Computed values

hybrid DFT (HSE06) run on hexagonal AlPtZr [P-62m], r2SCAN-optimized geometry finished: ballistic conductance per unit area across the (0001) plane = 0.640 ×10¹⁵ S/m², ballistic conductance per unit area across the (10-10) plane = 0.272 ×10¹⁵ S/m², ballistic conductance per unit area across the (11-20) plane = 0.264 ×10¹⁵ S/m², ballistic conductance per unit area across the (10-11) plane = 0.566 ×10¹⁵ S/m²
DFT-PBEsol run on cubic GaMg3Ni2 [Fd-3m], r2SCAN-optimized geometry finished: ballistic conductance per unit area across the (001) plane = 0.478 ×10¹⁵ S/m², ballistic conductance per unit area across the (110) plane = 0.500 ×10¹⁵ S/m², ballistic conductance per unit area across the (111) plane = 0.475 ×10¹⁵ S/m²
LAK run on Y3Ni7B2 [P63/mmc], r2SCAN structure finished: ballistic conductance per unit area across the (0001) plane = 0.431 ×10¹⁵ S/m², ballistic conductance per unit area across the (10-10) plane = 0.351 ×10¹⁵ S/m², ballistic conductance per unit area across the (11-20) plane = 0.356 ×10¹⁵ S/m², ballistic conductance per unit area across the (10-11) plane = 0.372 ×10¹⁵ S/m²
hybrid DFT (HSE06) run on orthorhombic AsCoHf [Pnma], after r2SCAN structural relaxation, unit cell with b < a < c (remark: its Fermi surface is small, so slight doping could change this greatly) finished: ballistic conductance per unit area across the (001) plane = 0.0258 ×10¹⁵ S/m², ballistic conductance per unit area across the (100) plane = 0.0244 ×10¹⁵ S/m², ballistic conductance per unit area across the (010) plane = 0.0414 ×10¹⁵ S/m², ballistic conductance per unit area across the (110) plane = 0.0381 ×10¹⁵ S/m², ballistic conductance per unit area across the (101) plane = 0.0275 ×10¹⁵ S/m², ballistic conductance per unit area across the (011) plane = 0.0389 ×10¹⁵ S/m²